Computed values

compound & case & method & remark & lower principal in-plane strain from the bulk's lattice (positive if tensile) [%] & higher principal in-plane strain from the bulk's lattice (positive if tensile) [%] & energy gained by relaxing the in-plane lattice [meV per cation] \\
\hline
a free-standing (110) film of 8 cation layers cut from tetragonal (P42/nmc) ZrO2 & indexed on a 3.6 × 3.6 × 5.2 Å cell, in-plane lattice relaxed, with areas as cut, bare & r2SCAN+rVV10 & not checked against measurements & -2.17 & -0.52 & 21.3 \\
substrate-free HfO$_{2}$ film with a thickness of 8 cation layers, cut parallel to the (101) plane of the polar Pca21 crystal & polar axis c, in-plane lattice relaxed, with areas as cut, with 1 × (OH⁻ added on the positive face and H⁺ added on the negative face) per 36 Å² cell & r2SCAN+rVV10 & not checked against measurements & -2.86 & 0.96 & 25.0 \\